CsK(OH)2·4H2O (P4mm) / r²SCAN+rVV10 / density 2.65 g/cm³ / energy above competing phases 3 meV/atom / cohesive energy 3.60 eV/atom